{"compound": "gas-phase dissociative ionization e⁻ + tBuCOOH → (CH3)2CC(O)OH + CH3⁺ + 2 e⁻", "system": "parent molecule: pivalic acid", "method": "CCSD(T)//ωB97X-D3(BJ)", "thermochemical reaction threshold ΔE(0 K) [eV]": 13.19}
{"compound": "Ti5Si3 (pentatitanium trisilicide)", "space_group": "P6_3/mcm", "system": "Co interstitial defect", "method": "r²SCAN", "remark": "not checked against measurements", "Co defect formation energy (reference: elemental bulk Co) [eV]": 0.70}
{"compound": "gas-phase dissociative electron attachment e⁻ + C6H5F → Ph⁻ + F", "system": "parent molecule: fluorobenzene", "method": "PBE0-D3(BJ)//ωB97X-D3(BJ)", "remark": "not checked against measurements", "thermochemical reaction threshold ΔE(0 K) [eV]": 4.45}
{"compound": "adsorbate-free Cu (111) facet", "system": "C atom (bonded to 3 H and Al; one of 2 alike) of intact adsorbed AlMe2F, adsorbed at an areal density of 1.14/nm²", "method": "PBEsol ΔSCF on r2SCAN+rVV10 geometries", "remark": "its lab check passed, but had no case like this", "Fermi-referenced C 1s XPS binding energy calibrated to a single measured peak [eV]": 282.84}